compound, symmetry, system, functional, remark, result
polar orthorhombic (Pca21) Hf0.5Zr0.5O2 with Ba on 6.25% of the cation sites and compensating vacancies on 3.12% of the O sites, -, "on a (001) polar-phase template at +2% epitaxial strain, in its own energetically favored orientation, one Hf15Zr15Ba2O62 quasirandom configuration", r²SCAN+rVV10, -, CN_eff(O) 3.2; average bond distance of O to its bonded neighbors 2.137 angstrom
Rh(CH2CHCH2)(CO)2 adsorbed on the Rh(111) surface precovered with 7.9 × 10^14 CO/cm², -, slab area 1.01 × 10⁻¹⁴ cm² per cell, rev-vdW-DF2, this method missed its lab check on clean surfaces, adsorption energy E_ads (negative = bound) -2.18 eV; ΔΔE_ads vs. clean surface (positive = weaker binding) 1.08 eV
amorphous In-Zn oxide (In:Zn = 1:2), -, "O atom (neighbours Zn at 1.94 Å (which has 4 O), In at 2.14 Å (5 O), In at 2.19 Å (6 O), Zn at 2.50 Å (4 O); 2.73 Å from the defect) at interstitial H (charge -1; as H on metal; nearest metals Zn at 1.6 Å, Zn at 1.7 Å, Zn at 3.2 Å, Zn at 3.2 Å and Zn at 3.2 Å)", r²SCAN ΔSCF, "not checked against measurements; a learned potential made the glass; usually not the lowest form at this charge; without the cell's charged background, about 0.2 eV higher per unit of positive charge", O 1s binding energy relative to the average for oxygen in the defect-free film -0.44 eV
diamond cubic Si, Fd-3m, "Ge on Si's site next to interstitial C, net spin 0 μB at charge 0 and 1 μB at charge -1", HISS, -, "total mass-weighted distortion ΔQ (0/-1) 1.63 amu^½ Å; max. atomic displacement, 0/-1 0.28 angstrom"
the gas-phase dissociative electron attachment e⁻ + WCl5(OtBu) → WCl5 + OtBu⁻, -, -, ωB97M-V//ωB97X-D3(BJ), not checked against measurements, reaction threshold energy from thermochemistry at 0 K 1.03 eV
polar orthorhombic (Pca21) HfO2 with Y on 6.25% of the cation sites and compensating vacancies on 1.56% of the O sites, -, "(001) film, -3% biaxial strain, one Hf30Y2O63 SQS, lowest-barrier unconstrained switching path found, 32 f.u.", DFT (LDA), not checked against measurements; the path passes a structure below both polar states, "energy barrier to polarisation reversal, ΔEb 28.0 meV per formula unit"
hydrolytic cleavage of the Si-C bond in aqueous Si(CH3)(OH)2-CH3 (a cluster representing a low-k OSG dielectric), -, "cluster + 3 explicit waters, pure water medium, dissociative", r²SCAN-D4/SMD//B3LYP-D4, this method missed its lab check, Gibbs free energy of activation ΔG‡ at 25 °C for the greatest climb from the reactants or any previously reached minimum 175.2 kJ/mol; base-10 logarithm of the per-bond Eyring rate (s⁻¹) in neat water at 25 °C -17.9
GaN(10-10) (clean surface), -, "Pt atom (in C8H13Pt; bonded to 4 C, and to N and Ga of the surface) of reacted Pt(MeCp)Me3 (split into C8H13Pt (on Ga and N) and CH3 (on Ga)), areal coverage of 1.01 per square nanometer", PBEsol ΔSCF on r²SCAN+rVV10 geometries, not checked against measurements; other products may be lower; less sure for a transition metal in a compound, core-level Pt 4f7/2 binding-energy shift (relative to Pt bonded to 8 C in gaseous Pt(MeCp)Me3) -0.99 eV
Mo, Im-3m, "Ru-H pair (Ru on Mo's site and interstitial H), 108-site supercell, 3.61 Å apart, sharing 1 host neighbour, H beside 4 Mo", RPBE on rescaled r²SCAN geometries, not checked against measurements, Eb (positive if bound) 0.002 eV
bare Ta(110), -, "F atom (bonded to 3 Ta of the surface; one of 3 alike) of reacted ClF3 (split into Cl (on Ta) and 3 × F (on Ta)), coverage 0.81 per nm²", r²SCAN on r²SCAN+rVV10 geometries, other products may be lower, "atoms-in-molecules (AIM) charge on F in the ground state -0.78 e; Bader charge of F with the core hole (hole charge included) -0.09 e; ΔN_Bader of the adsorbate (core-hole state minus ground state, overestimates charge transfer) 0.35; peak-to-peak variation of the initial-state fluorine 1s shift among like atoms 0.09 eV"
amorphous In-Ga-Zn-O (In:Ga:Zn = 1:2:1), -, metal with a share of the trapped electrons at an O vacancy holding one H (charge -1; with two electrons trapped on metals), DFT-r2SCAN, such values missed their lab check; a learned potential made the glass; some sites may ionize in a larger cell; most sites are probably less stable than at charge +1, site-averaged magnitude of the ⁶⁷Zn NMR quadrupolar coupling C_Q (7 such Zn sites) 20.6 MHz; lowest absolute value of C_Q(⁶⁷Zn) across 7 Zn-occupied sites 15.5 MHz; maximum magnitude of the ⁶⁷Zn quadrupolar coupling constant C_Q over 7 sites where that atom is Zn 28.8 MHz; standard deviation (1σ) of the magnitude of the ⁶⁷Zn quadrupolar coupling constant C_Q over 7 Zn sites 5.6 MHz
the reaction SiH3Cl* → SiH3* + Cl* on Ni-terminated δ-Ni2Si(100) (axes b < a < c) precovered with 2.9 CH2CHCH2 per nm², -, 1.05 nm² cell, harmonic transition-state theory on rev-vdW-DF2, "this method missed its lab check on clean surfaces' barriers; the layer rearranges into a higher form than its reference, and a lower one may exist; the barrier may be too high, as the path starts above the reactants' lowest state; the barrier may be too low, as DFT didn't follow the whole path", "lg(k_fwd/s⁻¹) at 200 °C 2.7; lg(k_fwd/s⁻¹) at 300 °C 4.4; lg(k_fwd/s⁻¹) at 400 °C 5.6; log10 of the reverse rate constant in s⁻¹ at 300 °C, per site at unit coverages 2.1"